crystal  symmetry  case  method  density of states N(E) averaged over approximately E<sub>F</sub> ± 0.2 eV [states/eV per atom]
YbAg<sub>2</sub>Si<sub>2</sub>  I4/mmm  (100) face, slab thickness = 6.2 Å  HSE06 hybrid DFT  0.298
Hf<sub>2</sub>NbTe<sub>6</sub>  C2/m  sheet, 2-layer  rVV10  0.540